First-principles data

Crystal  Space group  System  Theory  Remark  Result
AlCpI2 adsorbed on Al-terminated Al3Ta(110)  -  -  rev-vdW-DF2  -  change in zero-point vibrational energy (ZPVE) upon adsorption -0.02 eV; net atoms-in-molecules (AIM) charge of the adsorbate -1.04 e; work function change upon adsorption at one adsorbate per 1.4 nm² 0.00 eV; ω_max of the adsorbate (harmonic) 3131 1/cm
reaction Ti(N(CH3)2)3(Cp)* → Ti(N(CH3)2)2(Cp)* + N(CH3)2* on Al-terminated Al3Ti(110)  -  -  RPBE//rev-vdW-DF2  -  transition-state energy relative to the gas-phase reactant 1.48 eV
rutile SnO2  P42/mnm  interstitial Na, in the lowest form on its migration path  DFT (r2SCAN)  not checked against measurements  lowest principal value of the defect elastic dipole, q = +1, Fermi energy at the valence-band maximum (expansion positive) 4.1 eV; middle eigenvalue of the elastic dipole tensor, charge state +1, E_F at the valence band maximum (positive for lattice expansion) 8.4 eV; highest elastic dipole principal value for the defect with charge +1, Fermi level at the top of the valence band (expansion positive) 15.0 eV
bare TiN(100)  -  reaction Ru(C6H6)(chd) → Ru(chd)* + C6H6* (and then C6H6 leaves to the gas; Ru(C6H6)(chd) = (benzene)(1,3-cyclohexadiene)ruthenium), 1.16 nm² cell, gas at 10 Pa  transition-state theory on optB88-vdW//r²SCAN+rVV10  r2SCAN+rVV10 missed its lab check on sticking probabilities; a higher saddle may lie on the way; an upper limit; the adsorbed molecule has a nearly broken bond  log10(r_net / s⁻¹) per site at 150 °C, competing reactions neglected 4.2; log10(r_net / s⁻¹) per site at 250 °C, competing reactions neglected 4.2; log10(r_net / s⁻¹) per site at 350 °C, competing reactions neglected 4.1; log10(r_net / s⁻¹) per site at 450 °C, competing reactions neglected 4.1
argutite (GeO2)  -  nitrogen at the oxygen position (N_O), charge 0, spin 1/2, about C2v symmetry, nucleus: Ge with 6 O at 1.88 to 1.91 Å, 4.35 Å from the atom with the most spin  DD-PBE0 on HSE06 geometries  the isotropic part lacks core polarization  isotropic ⁷³Ge hyperfine constant 1.19 MHz; uniaxial part (A∥ − A_iso)/2 of the Ge-73 hyperfine tensor 0.03 MHz
NaCl-type AlN with Hf on 12.5% of cation sites, compensated by 4.17% cation-site vacancies  -  fully relaxed, single Al40Hf6N48 SQS  r²SCAN+rVV10  -  Q_Bader(Al), mean 2.54 e; Q_Bader(Hf), mean 2.41 e; Q_Bader(N), mean -2.41 e
β-Si3N4  P63/m  Ca on Si's site  hybrid DFT (HSE06)  -  zero-phonon line (ZPL) for electron capture at q = -1 3.97 eV; relaxation energy for electron capture in charge state -1 1.27 eV; PL peak position for radiative electron capture by the -1 charge state 2.70 eV; full width at half maximum of the emission band at room temperature for electron capture at charge -1 0.80 eV
gas-phase reaction HF + cyclo[NHSiH2NHSiH2] → NH2SiH2NHSiH2F  -  second reactant: a molecular model of a silazane ring of two Si; surface modeled: silicon nitride  PBE0-D3(BJ)//ωB97X-D3(BJ)  not checked against measurements; a structure keeps a stray imaginary mode  activation enthalpy ΔH‡ at 298 K for the singlet pathway from isolated reactants 24.9 kJ mol⁻¹
ion-pair production in the gas phase (e + NH2 → NH⁺ + H⁻ + e)  -  -  r²SCAN-D4//ωB97X-D3(BJ)  not checked against measurements; a ground state's spin is unsure  thermodynamic threshold (T = 0 K) 16.91 eV
non-crystalline In–Ga–Zn oxide with [In]:[Ga]:[Zn] = 1:2:1  -  O atom (bonded to 2 Ga and 1 Zn; 3.02 Å from the defect) at an O vacancy holding one H (charge +1; as H on metal; the missing O was bonded to 3 Ga; nearest metals Ga at 1.7 Å, Ga at 2.7 Å, Zn at 3.2 Å, Ga at 3.3 Å and Zn at 3.5 Å)  HSE06 on r²SCAN geometries  such values missed their lab check; a learned potential made the glass; the sign means little, as η is near 1  NQCC C_Q for ¹⁷O -2.89 MHz
gas-phase reaction In(NMe2)(OiPr)2 → In(OiPr)2 + NMe2  -  -  a collision-limit estimate on ωB97M-V//PBE0-D3(BJ)  not checked against measurements  log10 of the upper-bound first-order rate constant (s⁻¹) in the high-pressure limit at 200 °C -5.7; log10 of the upper-bound first-order rate constant (s⁻¹) in the high-pressure limit at 300 °C -1.4; log10 of the upper-bound first-order rate constant (s⁻¹) in the high-pressure limit at 400 °C 1.7
gaseous RuH  -  name: ruthenium monohydride  ωB97X-D3(BJ)  -  Hirshfeld charge on Ru 0.15 e; Hirshfeld charge on H -0.15 e; Hirshfeld spin on Ru 3.00; Hirshfeld spin on H 0.00
clean (110) facet of W  -  reaction AlEt3 → AlEt2* + Et* (AlEt3 = triethylaluminium), 1.13 nm² periodic slab model  RPBE//r²SCAN+rVV10  not checked against measurements  final-state energy with products adsorbed, relative to reactants at infinite separation -1.11 eV
hydroxylated m-HfO2(-111) surface (OH coverage: 2.3 nm⁻² terminal, 2.3 nm⁻² bridging)  -  band of the bend of OH bonded to two Hf (the higher in wavenumber of 2 such; 2 modes per cell) at the reacting site before the step OH* + EtSH → SEt* + H2O, slab model with a cell area of 1.3 nm²  DFT (PBEsol)  not checked against measurements  infrared intensity I_⊥ (per cell, field perpendicular to the surface plane) 0.7 km/mol
complexation reaction [MoO2(OH)2(H2O)] + C2H2O4 ⇌ [MoO2(C2O4)(H2O)2] + H2O in aqueous medium  -  ligand, in any protonation state: oxalate  ωB97M-V/C-PCM//B3LYP-D4 with no outer waters  not checked against measurements, and ωB97M-V/SMD's mean absolute error on binding constants is 8.1 log units  log K value for the reaction at 25 °C 0.1
gas-phase ion-pair formation e⁻ + InMe(NMe2)2 → InMe(NMe2)⁺ + NMe2⁻ + e⁻  -  -  B2GP-PLYP-D3(BJ)//ωB97X-D3(BJ)  not checked against measurements  thermodynamic threshold (T = 0 K) 8.10 eV
gas-phase reaction HfCl3(NiPr2) → HfCl3(NHiPr) + propene  -  -  ωB97M(2)//PBE0-D3(BJ)  not checked against measurements  ΔH‡_298K for a single step 281.5 kJ mol⁻¹
gaseous Ti(CH2SiMe3)Cl3⁻  -  doublet, anion of: trichloro(trimethylsilylmethyl)titanium  ωB97X-D3(BJ)  -  lowest spin population on an individual chlorine atom from Hirshfeld analysis 0.02; maximum Hirshfeld net spin (α − β) at any one chlorine centre 0.03
reactant complex for gas-phase abstraction from ZrF4 by atomic hydrogen to give ZrF3 and HF  -  S = 1/2  ωB97X-D3(BJ)  -  d(Zr–F) for the bond broken by the reaction 1.90 Å; Mayer bond order (MBO) of the Zr–F bond cleaved during the reaction 0.92; H-F bond distance (bond that forms during the reaction) 3.54 Å; MBO of the H–F bond that forms in the reaction 0.00
diamond-cubic Ge  -  vanadium on a lattice site, defect density 1e20 cm-3, -1 charge state, 2 unpaired spins, 300 K, BTE-RTA, electron-phonon scattering not included  HSE06 (partly with r²SCAN force constants) + T-matrix and Boltzmann transport  the same calculation in r2SCAN missed its lab check on dopants that give free carriers; leaves out scattering by the defect's spin or reorientation; from a small supercell, whose images affect the defect strongly  50% accumulation frequency of the lattice thermal conductivity 1.1 THz; phonon mean free path (MFP) at which cumulative κ reaches 50% of the total 620 nm
4H-SiC(0001), with one H on each top Si atom, after replacing 12.2 H per nm² by F  -  in-plane supercell area: 0.98 nm2  r²SCAN+rVV10  a rebuilt layer, which a real surface needn't reach; on the hexagonally stacked one of this polytype's two terraces; this method missed its lab check on level shifts  valence band maximum of the slab's upper half relative to vacuum -8.71 eV; LUMO level of the upper half of the slab relative to vacuum -5.88 eV
formation of CuH(OH)Cl from CuCl and H2O by gas-phase oxidative addition  -  -  PBE0-D3(BJ)//ωB97X-D3(BJ)  the same calculation in ωB97M-V missed its lab check on activation energies  TS enthalpy relative to isolated reactants (triplet surface, T = 298 K) 261.7 kJ mol⁻¹
MgO  Fm-3m  C on O's site, charge +4, C relaxed off the site, like an interstitial beside a vacancy, no free-carrier scattering, 1e20 defects/cm³  PBEsol (partly with r²SCAN force constants) + T-matrix and Boltzmann transport  the same calculation in r2SCAN missed its lab check on dopants that give free carriers  average mass-only phonon-defect scattering rate at 2 THz 0.0024 ns⁻¹; average mass-only phonon-defect scattering rate at 3 THz 0.011 ns⁻¹; average mass-only phonon-defect scattering rate at 4 THz 0.034 ns⁻¹; average mass-only phonon-defect scattering rate at 6 THz 0.14 ns⁻¹; average mass-only phonon-defect scattering rate at 8 THz 0.20 ns⁻¹; average mass-only phonon-defect scattering rate at 12 THz 9.5 ns⁻¹
2H-WS2  -  chlorine at the sulfur position (Cl_S)  hybrid DFT (HSE06)  this method missed its lab check  trap level E_t − E_v (+/0) 1.05 eV; trap depth E_c − E_t (+/0) 0.54 eV
elementary step Al(CH3)2* → Al(CH3)* + CH3* on IrAl(110) with mixed Al/Ir termination  -  -  optB88-vdW//rev-vdW-DF2  this method puts whole depositions too far uphill  Δ_rE for separately adsorbed species -0.41 eV
N_O defect in a-In-Ga-Zn-O with a cation ratio of In:Ga:Zn = 5:1:6  -  O site originally coordinated by Ga (1.82 Å), Zn (1.85 Å) and In (2.06 Å), E_F at the CBM, referenced to ½N2 and ½O2  HISS  a learned potential made the glass; not checked against measurements, and a related check on crystals missed; a single hole may be bound too weakly; one site in one model  defect formation energy, q = 0 4.55 eV
hydrogen interstitial (H_i) in a-InGaZnO4 quenched at a rate of 3 K/ps  -  H in a hydroxyl, charge state q = -1, hydroxyl O attached to Ga at 1.85 Å and to Zn at 2.02 Å, next O 2.01 Å from this H  DFT (r2SCAN)  a learned potential made the glass; this method's wavenumbers just missed their lab check  O-H stretching mode frequency (harmonic) 3438 1/cm; oxygen–hydrogen bond length 0.980 Å; Bader charge on H 0.62 e
surface reaction CH3N(CH2)CHO_ads → CH3NCHO_ads + CH2_ads over Cu(111)  -  -  RPBE//rev-vdW-DF2  not checked against measurements  Δ_rE for separately adsorbed species 0.47 eV
TiSi2 deposition by thermal ALD on (111)-oriented, silicon-terminated C54 TiSi2 exposed to Ti(N(CH3)2)4 and then SiH4 in each cycle  -  doses: 10 Pa for 2 s then 100 Pa for 10 s, with 5 s purges  a mean-field microkinetic model on RPBE//rev-vdW-DF2 (worse than guessing on published processes)  this model missed its lab check; growth from the precursor alone may be false; the model has no sink for the precursor's carbon, so any that stays limits growth; saturation is unsure, as dense layers rebuild the surface; no growth of TiSi2; that may be false, as this functional puts deposition too far uphill  net Si growth per cycle at 100 °C 0.00 atoms/nm²; net Ti growth per cycle at 100 °C 0.00 atoms/nm²; net Si growth per cycle at 200 °C 0.00 atoms/nm²; net Ti growth per cycle at 200 °C 0.00 atoms/nm²; net Si growth per cycle at 300 °C 0.00 atoms/nm²; net Ti growth per cycle at 300 °C 0.00 atoms/nm²
hydroxylated α-cristobalite SiO2(101) with 4.9 single silanols per nm²  -  reaction Hf-O-H* + Ti(OMe)4 → Hf-O-Ti(OMe)3* + MeOH (next cycle's ligand exchange; following O-H* + HfCl4 → O-HfCl3* + HCl and then O-HfCl3* + H2O → O-HfCl2(OH)* + HCl and then O-HfCl2(OH)* + H2O → O-HfCl(OH)2* + HCl and then O-HfCl(OH)2* + H2O → O-Hf(OH)3* + HCl; the grafted Hf is bonded to one O and one OH of the surface), 1.63 nm² simulation cell  r²SCAN+rVV10  this method missed its lab check on barriers  activation barrier from the adsorbed state 0.87 eV; E_TS − E(separated reactants) -1.32 eV; E_b,rev referenced to the adsorbed products 0.70 eV; overall energy barrier including desorption (largest rise from any state to a later one) 1.32 eV
antipolar o-Hf0.5Zr0.5O2 (Pbca) with 6.25% Cd cation substitution compensated by 3.12% vacancies on the O sublattice  -  fully relaxed, single Hf15Zr15Cd2O62 SQS  DFT (r2SCAN)  not checked against measurements  short lattice constant of the pseudocubic cell 5.022 Å; middle pseudocubic lattice parameter 5.115 Å; longest pseudocubic axis 5.261 Å
reaction 4 RuSi(s) + Si2H6(g) → 2 Ru2Si3(s) + 3 H2(g)  -  -  r²SCAN+rVV10//rev-vdW-DF2  not checked against measurements  electronic energy of reaction -1.47 eV; Gibbs free energy of reaction at 200 °C and 1 bar partial pressure of each gas -2.40 eV; Gibbs free energy of reaction at 300 °C and 1 bar partial pressure of each gas -2.57 eV; Gibbs free energy of reaction at 400 °C and 1 bar partial pressure of each gas -2.75 eV